reaction Hf(NH3)Cp2Cl2* → HfCp2Cl2* + NH3* on Hf/N-terminated HfN(100) by optB88-vdW//rev-vdW-DF2 (remark: the same calculation in rev-vdW-DF2 missed its lab check; only an estimate, as no saddle converged) => activation barrier from the adsorbed reactant 0.12 eV
ordered Hf0.5Zr0.5O2 (Pc, #7), lanthanum-titanium pair (La_Zr–Ti_Hf), an ordered alloy, in its lowest form at each charge by DFT (r2SCAN) (remark: not checked against measurements) => relaxation volume (charge -2, Fermi level at the valence band top) 13.1 Å³, relaxation volume (charge -2, Fermi level at the conduction band bottom) 8.9 Å³